At the DFT-LDA level, CsCuCl2 in P4/nmm (remark: doubtful) shows a harmonic mean of the directional hole effective masses of 1.804 m0.